Computed values

[r2SCAN meta-GGA] orthorhombic LaAu (space group Pnma, #62): formation enthalpy = -0.89 eV/atom